DFT results

| formula | space group | case | theory | result | experiment |
|---|---|---|---|---|---|
| hexagonal platinum disulfide | P63/mmc | - | r2SCAN+D3(BJ) | density 7.862 g/cm³; mean distance to the nearest neighbour 2.436 Å; lattice constant a 3.445 Å; lattice constant c 10.65 Å; shortest distance from Pt to another atom 2.436 Å | PtS2 (hexagonal, P-3m1): density 7.66 g/cm³ (powder) |
| trigonal ordered SnSe1.5Te0.5 | P3m1 | - | PBE+D3(BJ) | density 6.287 g/cm³; mean distance to the nearest neighbour 2.831 Å; lattice constant a 3.876 Å; lattice constant c 12.22 Å; mean distance from the Sn site to its 6 nearest neighbours 2.933 Å | - |
| tetragonal magnesium metagermanate | P4mm | - | PBE+D3(BJ) | density 4.215 g/cm³; mean distance to the nearest neighbour 1.866 Å; lattice constant a 3.494 Å; lattice constant c 4.676 Å; mean distance from the Ge site to its 5 nearest neighbours 1.854 Å | MgGeO3 (ilmenite, R-3): density 4.97 g/cm³ |
| orthorhombic ReMoW2S8 | Pmm2 | - | r2SCAN+rVV10 | density 6.943 g/cm³; mean distance to the nearest neighbour 2.396 Å; lattice constant a 3.168 Å; lattice constant b 12.42 Å; lattice constant c 5.510 Å; mean distance from the S site to its 3 nearest neighbours 2.406 Å | - |
| Ge2BiSbTe5 | P1 | P1 order with 56% unlike pairs | DFT-PBEsol | density 6.679 g/cm³; mean distance to the nearest neighbour 2.848 Å; lattice constant a 7.384 Å; lattice constant b 7.470 Å; lattice constant c 11.29 Å | - |
| In2AlP2Sb | P3m1 | - | DFT-r2SCAN | density 4.551 g/cm³; mean distance to the nearest neighbour 2.554 Å; lattice constant a 4.209 Å; lattice constant c 10.47 Å; mean distance from the P site to its 4 nearest neighbours 2.547 Å | - |
| K2Na2OBr2 | I4/mmm | - | PBE+D3(BJ) | density 2.576 g/cm³; mean distance to the nearest neighbour 2.484 Å; lattice constant a 5.177 Å; lattice constant c 14.43 Å; mean distance from the K site to its 2 nearest neighbours 2.588 Å | - |
| monoclinic InBAlN3 | P21 | - | DFT-PBEsol | density 5.435 g/cm³; mean distance to the nearest neighbour 1.733 Å; lattice constant a 5.321 Å; lattice constant b 4.838 Å; lattice constant c 5.325 Å; β of the conventional cell 119.8 ° | - |
| cubic Hf2LaKO6 | Fm-3m | - | DFT-PBEsol | density 7.685 g/cm³; mean distance to the nearest neighbour 2.212 Å; lattice constant a 8.170 Å; mean distance from the Hf site to its 6 nearest neighbours 2.043 Å | - |
| SbB7N8 | Amm2 | - | rev-vdW-DF2 | density 3.155 g/cm³; mean distance to the nearest neighbour 1.489 Å; lattice constant a 2.583 Å; lattice constant b 13.22 Å; lattice constant c 9.544 Å; mean distance from the Sb site to its 3 nearest neighbours 2.003 Å | - |
| L12 Ni3Fe | Pm-3m | -3% biaxial strain in the (001) plane | DFT-PBE | density 8.926 g/cm³; mean distance to the nearest neighbour 2.429 Å; shortest distance from Fe to its first shell of neighbours 2.429 Å; longest distance from Fe to its first shell of neighbours 2.509 Å; strain normal to the (001) plane 3.254 % | - |
| hexagonal MoZrCS | P-6m2 | ordered, space group P-6m2, 0% unlike pairs | DFT-PBEsol | density 6.909 g/cm³; mean distance to the nearest neighbour 2.320 Å; lattice constant a 3.348 Å; lattice constant c 22.90 Å | - |